{"compound": "Ti3GaN4", "space_group": "No. 156", "system": "spin-restricted", "method": "r2SCAN", "volume [Å³/atom]": 10.0}